{"compound": "ZnTe (F-43m) with N on 6.25% of the Te sites (1.1×10²¹ cm⁻³)", "system": "periodic array of neutral dopants, at the undoped r2SCAN+rVV10 lattice, no spin-orbit coupling", "method": "TASK on r2SCAN geometries", "remark": "the same calculation in HSE06 missed its lab check", "rise of the absorption edge [eV]": -0.226, "optical effective mass of the holes [m_e]": 0.582, "unscreened plasma energy [eV]": 1.62}
{"compound": "ZrSi₂", "space_group": "No. 63", "system": "Ge interstitial migration, lattice parameters ordered b > a > c", "method": "RPBE on r2SCAN geometries", "remark": "not checked against measurements", "migration barrier (along [001]) [eV]": 1.29, "migration barrier (within the (010) plane) [eV]": 1.42, "upper bound on the migration barrier (in all three dimensions) [eV]": 3.91, "solution energy at the highest saddle (against bulk Ge) [eV]": 4.48}
{"compound": "transition state of the gas-phase ligand exchange Ru(acac)3 + BH3 → RuH(acac)2 + BH2OC(CH3)(CHC(CH3)(O))", "system": "doublet path, step 2 of 2; acac: acetylacetonate", "method": "ωB97X-D3(BJ)", "Ru-O distance (bond that the reaction breaks) [Å]": 2.48, "Ru-O Mayer bond order (bond that the reaction breaks)": 0.25, "B-H distance (bond that the reaction breaks) [Å]": 1.34, "B-H Mayer bond order (bond that the reaction breaks)": 0.57, "Ru-H distance (bond that the reaction forms) [Å]": 1.70, "Ru-H Mayer bond order (bond that the reaction forms)": 0.40}
{"compound": "bare InP(110)", "system": "surface In atom (bonded to 3 P, and to As of the adsorbate; 0.5 Å below the adsorbate-free surface's top heavy atom) beside intact adsorbed AsH3, coverage 0.68 per nm²", "method": "r2SCAN ΔSCF on r2SCAN+rVV10 geometries", "remark": "its lab check passed, but had no case like this; its calibration, in a metal, may not carry over", "core-level In 3d5/2 binding energy (from the vacuum level of the adsorbate-free surface, calibrated to one measured line) [eV]": 449.36}
{"compound": "a-In–Ga–Zn–O with cation ratio In:Ga:Zn = 5:1:6", "system": "O vacancy holding one H (charge 0; as H on metal; the missing O was bonded to 1 In, 1 Ga and 2 Zn; nearest metals Ga at 1.6 Å, In at 2.0 Å, Zn at 2.6 Å, Zn at 2.7 Å and Zn at 2.7 Å)", "method": "HSE06 on r2SCAN geometries", "remark": "not checked against measurements; a learned potential made the glass; it may ionize in a larger cell; this form is never the stable one in HSE06", "standard deviation of the whole ESR pattern from In, Ga and H hyperfine splittings [mT]": 195.7, "standard deviation of the whole ESR pattern from In, Ga and H hyperfine splittings (without the nucleus that adds most) [mT]": 50.3, "participation ratio of the spin (as a share of a cell of about 160 atoms)": 0.055}
{"compound": "HI* on tetragonal MoSi₂(110) (Mo/Si termination)", "method": "detailed balance with unit sticking on rev-vdW-DF2", "remark": "this method missed its lab check on binding energies", "log10 of the desorption rate constant in s⁻¹ (200 °C)": 6.7, "log10 of the desorption rate constant in s⁻¹ (300 °C)": 8.0, "log10 of the desorption rate constant in s⁻¹ (400 °C)": 9.0}
{"compound": "hydroxylated (1̄11) surface of monoclinic HfO₂ with 2.3 terminal and 2.3 bridging OH groups per nm²", "system": "surface O atom (bonded to H and Hf, and to Hf of the adsorbate; donating an H bond to O; 0.1 Å above the adsorbate-free surface's top heavy atom) beside intact adsorbed HfCp2Cl2, θ = 0.76 nm⁻²", "method": "r2SCAN on r2SCAN+rVV10 geometries", "Bader charge of O (ground state) [e]": -1.36, "Bader charge of O (with the core hole, counting its charge) [e]": -0.86}
{"compound": "Mo(110)/a-SiO₂/Mo(110) stack with 1.8 extra O atoms per nm²", "system": "O atom (bonded to 1 Si at 1.61 Å and 1 Ti at 1.89 Å with an angle of 99°; bonded to the added Ti; 3.3 Å into the amorphous SiO2 from the electrode's outer plane) at Ti on Si's site (2.5 Å into the amorphous SiO2 from the electrode's outer plane) in a stack", "method": "PBEsol ΔSCF on r2SCAN geometries", "remark": "atoms' shifts narrowly missed their lab check; one small model of the interface; the stack has a lower, rebuilt form; includes a wider rearrangement of the stack; a final state screened by an electron from the metal, up to 1 eV under the poorly screened one; the shift's zero is unsure by a few tenths of an eV", "core-level O 1s binding-energy shift (relative to the mean line 3 to 5.5 Å from the metal in the amorphous SiO2 without the defect) [eV]": -1.81, "initial-state part of the O 1s shift (relative to the mean line 3 to 5.5 Å from the metal in the amorphous SiO2 without the defect) [eV]": -0.30, "final-state (screening) part of the O 1s shift (relative to the mean line 3 to 5.5 Å from the metal in the amorphous SiO2 without the defect) [eV]": -1.51}
{"compound": "bulk LaCl3", "space_group": "P63/m", "system": "etch reaction LaCl3(s) + SMe2(g) → LaCl3(SMe2)(g)", "method": "ωB97M-V//r2SCAN+rVV10", "remark": "only r2SCAN+rVV10 has a lab check's verdict", "overall reaction energy per atom removed [eV]": 2.70}
{"compound": "o-Hf₀.₅Zr₀.₅O₂(100) on a-SiO₂", "system": "Si atom (bonded to 4 O at 1.58 to 1.69 Å; 6.6 Å from the defect's centre; 0.9 Å into the amorphous SiO2 from the interface) at an O vacancy with added H (charge +3; 1.4 Å into the amorphous SiO2 from the interface) in a stack", "method": "PBEsol ΔSCF on HSE06 geometries", "remark": "atoms' shifts narrowly missed their lab check; one small model of the interface; the alloy is an ordered stand-in; includes a wider rearrangement of the stack; atoms move off their sites; the passivant doesn't stay bonded at the defect; the frozen core made Si's shifts 12% too large in test molecules", "core-level Si 2p binding-energy shift (relative to the same atom without the defect) [eV]": 0.67, "initial-state part of the Si 2p shift (relative to the same atom without the defect) [eV]": 0.59, "final-state (screening) part of the Si 2p shift (relative to the same atom without the defect) [eV]": 0.08}
{"compound": "diffusion of subsurface Cl toward the Al-terminated θ-CuAl₂(001) surface", "system": "1.4 Cl atoms/nm², from the lowest-energy site at a depth of 2.15–5 Å to the lowest-energy site within 2.15 Å below the surface", "method": "rev-vdW-DF2", "remark": "not checked against measurements; metastable, as a structure with a displaced host atom lies lower", "overall barrier (without zero-point energy) [eV]": 0.64, "zero-point correction to the barrier [eV]": -0.01, "rate prefactor (300 °C) [s⁻¹]": 4.4e+12}
{"compound": "Q³ α-cristobalite SiO₂(101) surface (4.9 SiOH nm⁻²)", "system": "band of the O-H stretch of hydrogen-bonded OH bonded to Si (the lower in wavenumber of 2 such; one mode per cell) at the reacting site after the step Si-O-H* + HfCl4 → Si-O-HfCl3* + HCl (earlier: SiCl4 binds at O-H and loses Cl as HCl, then H2O replaces the grafted group's Cl with OH, releasing HCl (three times)), 1.6 nm² per periodic cell", "method": "rev-vdW-DF2", "remark": "not checked against measurements; the product may have lower forms", "infrared intensity (per cell, field normal to the surface) [km/mol]": 26}
{"compound": "GaAs", "space_group": "No. 216", "system": "interstitial H at the perfect screw dislocation, Burgers vector 1/2⟨110⟩, line along ⟨110⟩, core structure: glide set, reconstructed with a double period, one defect per 16.0 Å of line", "method": "DFT (r2SCAN)", "remark": "not checked against measurements", "transition level above the bulk valence band (+1/-1, at the core) [eV]": 0.60, "transition level above the bulk valence band (+1/-1, in the bulk) [eV]": 0.70}
{"compound": "amorphous InGaO_x (In/Ga = 3/1)", "system": "O atom (bonded to 3 In; 3.42 Å from the defect) at an O vacancy (charge 0; the missing O was bonded to 2 In and 1 Ga; nearest metals In at 1.6 Å, Ga at 1.6 Å, In at 2.3 Å, In at 3.2 Å and Ga at 3.5 Å)", "method": "DFT (r2SCAN)", "remark": "such values missed their lab check; a learned potential made the glass", "quadrupole coupling C_Q of ¹⁷O [MHz]": 6.16, "field-gradient asymmetry η": 0.14}
{"compound": "H-covered 4H-SiC(0001) face (H:Si = 1:1 in the top layer) after 3.1 H per nm² are replaced by Br", "system": "removal of one surface atom as SiBr(g), 0.98 nm² slab cell", "method": "RPBE//r2SCAN+rVV10", "remark": "not checked against measurements; an upper bound; on the hexagonally stacked one of this polytype's two terraces", "removal energy (at the easiest site found, with any ligands taken from the surface) [eV]": 8.03}
{"compound": "single Ti adatom at a square-microfacet (A-type) step on the Hf(0001) surface", "method": "transition-state theory on RPBE with PBEsol's prefactor", "remark": "the same calculation in r2SCAN+rVV10 missed its lab check on barriers; the slab's magnetism may be an artefact; only a scale, as the barrier is under 3 kT", "rate per path of hopping on the terrace (250 °C) [s⁻¹]": 2e+11, "rate per path of hopping on the terrace (400 °C) [s⁻¹]": 3.2e+11}
{"compound": "NiSi", "space_group": "No. 62", "system": "randomly placed Nb atoms on Ni sites, defect-to-lattice-site ratio 3.1:100, corresponding to 6% of the nickel positions", "method": "DFT (PBEsol)", "density [g/cm³]": 6.07, "volume change from the perfect crystal with as many sites (uncertain by 0.5 points or more) [%]": 2.9}
{"compound": "amorphous GeO₂ network", "system": "one triplet O2 molecule, at rest in the deepest energy well of a single cell, centered 2.96 Å from the closest atom of the undisturbed matrix, with a closest O–O contact of 2.95 Å", "method": "r2SCAN+rVV10", "remark": "a learned potential made the glass; the search can miss sites where the gas takes an electron or reacts", "harmonic wavenumber of the guest with the glass held still (highest mode) [cm-1]": 1630, "harmonic wavenumber of the guest with the glass held still (2nd highest mode) [cm-1]": 100, "harmonic wavenumber of the guest with the glass held still (3rd highest mode) [cm-1]": 90, "harmonic wavenumber of the guest with the glass held still (4th highest mode) [cm-1]": 80, "harmonic wavenumber of the guest with the glass held still (5th highest mode) [cm-1]": 60, "harmonic wavenumber of the guest with the glass held still (6th highest mode) [cm-1]": 40}
{"compound": "Al₈SbAs₇", "space_group": "No. 216", "system": "S on the As site (S(As)), ordered alloy, 24g site, 4 Al nearest neighbours at a mean 2.47 Å, under the growth conditions most favourable to the defect, Δμ_S = -2.07 eV, Δμ_As = -1.25 eV", "method": "r2SCAN with HSE06 band edges + a hydrogenic model with r2SCAN's band mass", "remark": "not checked against measurements", "formation energy with Fermi level at valence band top (charge 0) [eV]": 1.10}
{"compound": "otherwise bare Ge(001)-(2×1)", "system": "reaction GeCl3* → GeCl2* + Cl* (decomposition of an adsorbed fragment; the group's Cl moves to a surface Ge atom that is two bonds from its site, and its Ge atom bonds to a surface Ge atom that is two bonds from its site) at the two atoms of one dimer (Ge-GeCl3 and Ge-Cl), in-plane supercell area 2.56 nm²", "method": "HSE06-D3(BJ)//r2SCAN+rVV10", "remark": "not checked against measurements", "reaction energy (to the product, at the best site found) [eV]": -0.42}
{"compound": "Pt(111)/monoclinic HfO₂(010)/Pt(111) stack", "system": "O atom (bonded to 3 Hf at 2.03 to 2.16 Å; 0.5 Å from the defect's centre; 3.7 Å into the monoclinic HfO2(010) from the electrode's outer plane) at an O vacancy (4.1 Å into the monoclinic HfO2(010) from the electrode's outer plane) in a stack", "method": "PBEsol ΔSCF on r2SCAN geometries", "remark": "atoms' shifts narrowly missed their lab check; one small model of the interface; atoms move off their sites; the defect has rebonded away from its first site; the shift's zero is unsure by a few tenths of an eV", "core-level O 1s binding-energy shift (relative to the mean line 3 to 5.5 Å from the metal in the monoclinic HfO2(010) without the defect) [eV]": 0.07, "initial-state part of the O 1s shift (relative to the mean line 3 to 5.5 Å from the metal in the monoclinic HfO2(010) without the defect) [eV]": 0.14, "final-state (screening) part of the O 1s shift (relative to the mean line 3 to 5.5 Å from the metal in the monoclinic HfO2(010) without the defect) [eV]": -0.07}
{"compound": "Ru(10-10) with 1.1 F per nm² on its terrace", "system": "etch step *RuF4 + *F → RuF5(g) (the Ru is an adatom, and takes F from the terrace), 0.92 nm² cell", "method": "r2SCAN+rVV10", "remark": "its electronic state is in doubt; other bonds change too; r2SCAN+rVV10's magnetism here may be an artefact", "Ru-F distance at the transition state (a bond that the reaction forms) [Å]": 2.81, "Ru-F distance at the transition state (a bond that the reaction breaks, shortest of 3) [Å]": 1.92, "Ru-F distance at the transition state (a bond that the reaction breaks, longest of 3) [Å]": 3.84, "lower bound on the transition state's imaginary frequency [cm-1]": 178}
{"compound": "W", "space_group": "No. 223", "system": "Cd substitutional (Cd(W)), most favorable crystallographically distinct site", "method": "DFT (r2SCAN)", "Bader charge of Cd [e]": -0.41, "magnetic moment of Cd [μB]": 0, "relaxation volume [Å³]": 1.1, "shortest Cd-W distance [Å]": 2.85}
{"compound": "interstitial Zn near the interface of amorphous Al2O3 on amorphous InGa3Zn2O8", "system": "4.8 Å into the amorphous Al2O3 from interface 2, bonded to 4 O at charge +2", "method": "hybrid DFT (HSE06)", "remark": "one site in one model", "net spin moment (charge state +2) [μB]": 0.00, "length of the Zn atom's shortest bond, to O (charge state +2) [Å]": 1.903, "intrinsic atomic orbital (IAO) charge of the Zn atom (charge state +2) [e]": 1.56}